First-principles data

amorphous InGaZnO_x (In/Ga/Zn molar ratio 2/1/1), O atom (bonded to 1 In, 1 Ga and 2 Zn; 2.93 Å from the defect) at an O vacancy holding one H (charge +1; as H on metal; the missing O was bonded to 1 Ga and 2 Zn; nearest metals Ga at 1.9 Å, Zn at 2.0 Å, Zn at 2.8 Å, Zn at 3.0 Å and Zn at 3.3 Å)
functional: r2SCAN
remark: such values missed their lab check; a learned potential made the glass
electric quadrupole coupling constant C_Q of the O-17 nucleus: 1.85 MHz
asymmetry η_Q of the quadrupole coupling tensor: 0.66